Computed values

reaction Al(acac)(CH3)2* → Al(CH3)2* + acac* on Rh(111), acac: acetylacetonate | optB88-vdW//rev-vdW-DF2 (remark: the same calculation in rev-vdW-DF2 missed its lab check) | TS energy vs. gas-phase reactant: -1.01 eV
reaction Ru(cymene)(chd)* → Ru(cyclo[C(CH(CH3)2)CHCHC(CH2)CHCH])(chd)* + H* on Ru(0001) precovered with 10.1 H per nm², 1.59 nm² cell, chd: 1,3-cyclohexadiene, cymene: p-cymene | rev-vdW-DF2 (remark: this method missed its lab check on clean surfaces' barriers; the search may have missed a lower arrangement of the layer; any barrier to entering the layer is left out) | TS energy vs. gas-phase reactant: -1.04 eV
decomposition of SiHF3* into SiF3* and H* over Ni/Si-terminated NiSi(010) (lattice constants ordered b < a < c) | RPBE//rev-vdW-DF2 | TS energy vs. gas-phase reactant: 0.19 eV
dissociation of adsorbed SiI4 into adsorbed SiI3 and an adsorbed I atom on Si-terminated MnP-type RhSi(011) (axes b < a < c) | optB88-vdW//rev-vdW-DF2 (remark: the same calculation in rev-vdW-DF2 missed its lab check; it probably has a faster way to split; a reactant or product has no intact minimum) | TS energy vs. gas-phase reactant: -1.20 eV
elementary step SiHI3* + * → SiI3* + H* on NbSi2(10-12) with Si termination | RPBE//rev-vdW-DF2 (remark: the path may rise further; only an estimate, as no saddle converged) | TS energy vs. gas-phase reactant: 0.20 eV
surface reaction SiI3N(C(CH3)(NCH(CH3)2))(CH(CH3)2)(ads) → SiI2N(C(CH3)(NCH(CH3)2))(CH(CH3)2)(ads) + I(ads) on CoSi(100) with Co/Si termination | rev-vdW-DF2 (remark: this method missed its lab check; only an estimate, as no saddle converged) | TS energy vs. gas-phase reactant: -2.39 eV
dissociation of adsorbed SiF3I into adsorbed SiF3 and an adsorbed I atom on Si-terminated IrSi(011) (axes b < a < c) | RPBE//rev-vdW-DF2 | TS energy vs. gas-phase reactant: 1.01 eV
the reaction Ti(C6H6)2* → Ti(cyclo[CCHCHCHCHCH])(C6H6)* + H* on Si-terminated C54-TiSi2(111) precovered with 15.4 Si per nm², 1.82 nm² cell | RPBE//rev-vdW-DF2 (remark: the barrier may be too high, as the path starts above the reactants' lowest state; the layer is metastable; the barrier may be too low, as DFT didn't follow the whole path) | TS energy vs. gas-phase reactant: 1.18 eV
(CH3)2NNH2* → CH3N(CH2)NH2* + H* on Ir(111) already carrying 11.6 × 10¹⁴ F adatoms/cm², slab cell with a surface area of 1.03 nm² | RPBE//rev-vdW-DF2 (remark: any barrier to entering the layer is left out) | TS energy vs. gas-phase reactant: -1.61 eV
the reaction Mo(PhEt)2* → Mo(cyclo[C(CHCH3)CHCHCHCHCH])(PhEt)* + H* on Mo(110) precovered with 0.6 PhEt per nm², 1.75 nm² cell, PhEt: ethylbenzene | RPBE//rev-vdW-DF2 (remark: any barrier to entering the layer is left out) | TS energy vs. gas-phase reactant: 0.93 eV
SiFI3(ads) → SiFI2(ads) + I(ads) on Si-terminated tetragonal MoSi2(112) | optB88-vdW//rev-vdW-DF2 (remark: the same calculation in rev-vdW-DF2 missed its lab check) | TS energy vs. gas-phase reactant: -1.91 eV
reaction Ta((CH3)3CN)(N(CH3)2)3* → Ta(CH3C(CH2)(CH3)N)(N(CH3)2)3* + H* on Si-terminated TaSi2(10-12) | RPBE//rev-vdW-DF2 | TS energy vs. gas-phase reactant: 2.55 eV
the reaction Al(Me-amd)(C2H5)2* → Al(Me-amd)(C2H5)* + C2H5* on Al/Rh-terminated RhAl(110), Me-amd: N,N'-dimethylacetamidinate | RPBE//rev-vdW-DF2 (remark: the top lies below the separated reactants or products) | TS energy vs. gas-phase reactant: 0.40 eV
SiH2(CH3)2(a) → SiH(CH3)2(a) + H(a) on the Cu(111) facet | RPBE//rev-vdW-DF2 | TS energy vs. gas-phase reactant: 0.54 eV
surface reaction SiI3N(C(CH3)(NCH(CH3)2))(CH(CH3)2)(ads) → iPr-AMD(ads) + SiI3(ads) on δ-Ni2Si(100) with Ni termination (lattice parameters b < a < c), iPr-amd: N,N'-diisopropylacetamidinate | r2SCAN+rVV10//rev-vdW-DF2 (remark: the same calculation in rev-vdW-DF2 missed its lab check; the path may rise further; only an estimate, as no saddle converged; further bonds break past the saddle) | TS energy vs. gas-phase reactant: -2.15 eV
reaction Ni(iPr-amd)2* → Ni(CH3CH(CH2)NC(CH3)NCH(CH3)CH3)(iPr-amd)* + H* on Al/Ni-terminated NiAl(110) precovered with 12.2 Al per nm², 1.64 nm² cell, iPr-amd: N,N'-diisopropylacetamidinate | rev-vdW-DF2 (remark: this method missed its lab check on clean surfaces' barriers; the surface itself rearranges) | TS energy vs. gas-phase reactant: -2.23 eV
iodine transfer from adsorbed SiI3N(C(CH3)(NCH3))(CH3) to the Ru/Si-terminated CsCl-type RuSi(110) surface leaving adsorbed SiI2N(C(CH3)(NCH3))(CH3) | RPBE//rev-vdW-DF2 | TS energy vs. gas-phase reactant: 1.18 eV
reaction Ru(chd)(CO)3* → Ru(chd)(CO)2* + CO* on Al-terminated RuAl(100), chd: 1,3-cyclohexadiene | rev-vdW-DF2 (remark: this method missed its lab check; DFT didn't follow the whole path) | TS energy vs. gas-phase reactant: -0.92 eV
reaction Al(acac)I2* → AlI2* + acac* on Al-terminated θ-CuAl2(001), acac: acetylacetonate | rev-vdW-DF2 (remark: this method missed its lab check; DFT didn't follow the whole path) | TS energy vs. gas-phase reactant: -1.31 eV